Computed values

DFT (r2SCAN) run on TlYb3N (No. 221) finished: formation energy from the elements = -1.0 eV per atom
DFT (r2SCAN) run on AlZnCa6 (No. 139) finished: formation energy from the elements = -0.1 eV per atom
r2SCAN+rVV10 run on CuBa2O2I (No. 11) finished: formation energy from the elements = -2.2 eV per atom
DFT (r2SCAN) run on ZnPtCa2 (No. 123) finished: formation energy from the elements = -0.6 eV per atom